formula; system; theory; remark; IR intensity per cell from the dynamic dipole normal to the surface [km/mol]
pristine α-Al2O3(0001); "band of the antisymmetric N-C stretch of CH3 bonded to N (the higher in wavenumber of 2 such; one mode per cell) at the reacting site after the step SiMe2(NMe2)2 → SiMe2(NMe2)* + NMe2*, 1.4 nm² cell"; r²SCAN+rVV10; "not checked against measurements; other bonds also changed, which the equation doesn't show; the product may have lower forms"; 0.0